Computed values

Q: What does WC give for a neutral Zn vacancy (next to 2 Se and 2 Te) in HgZn3SeTe3 (space group Amm2) (32-atom cell)?
A: The computed largest gap near EF is 0.557 eV and the computed highest occupied to lowest unoccupied eigenvalue gap is 0.000 eV.

Task: estimate the PBEsol result for the Hg(Ga) defect (next to 3 P and 1 Sb) in Ga2Al2P3Sb (space group Pm, #6) (site fraction 1/8).
Answer: computed largest gap near EF 0.356 eV and computed highest occupied to lowest unoccupied eigenvalue gap 0.000 eV

Q: What does LC-ωPBE give for Ba4BO7 (space group P1, #1) (small pair separation) (remark: doubtful)?
A: The computed largest gap near EF is 6.383 eV.

Q: What does HSE06 give for CsScCdCl6 (space group P312, #149)?
A: The computed largest gap near EF is 5.185 eV and the computed highest occupied to lowest unoccupied eigenvalue gap is 5.185 eV.